| compound | space group | method | remark | net magnetic moment μ [Bohr magnetons per atom] |
|---|---|---|---|---|
| Pd3Zr25Ge12 | Ama2 | r²SCAN | - | 0.0 |
| Co4Ni5Bi2S8 | C2/m | r2SCAN+rVV10 | - | 0.3 |
| CuP15 | P21/c | HSEsol | - | 0.0 |
| Cr2AlCoCa2O8 | P2_1/c | r²SCAN | - | 0.0 |
| V3Ti2Sr6O16 | I4/mmm | SCAN | the magnetic order is undecided | 0.1 |
| IrW6Ta | P4/nmm | r²SCAN | - | 0.0 |
| ordered CuIn0.5Al0.5S2 | I-4 | r2SCANh | - | 0.0 |
| VMn6Si11O30 | P1 | r2SCAN+U | the magnetic order is undecided | 0.0 |
| Ag2SiTe3 | Imm2 | r2SCAN+rVV10 | - | 0.0 |
| CuLiO2 | Cmcm | r²SCAN | - | 0.0 |
| ordered In0.5Ga0.25Al0.25Sb | I-4 | HSE06 | - | 0.0 |
| AlRhMg | I4mm | PBEsol | - | 0.0 |
| RbAsN2 | I-42d | r²SCAN | - | 0.0 |
| TiTa2C3 | I4/mmm | r²SCAN | - | 0.0 |
| ordered W0.5Mo0.5 | Cmme | PBEsol | - | 0.0 |
| BaMgO2 | P3121 | r²SCAN | - | 0.0 |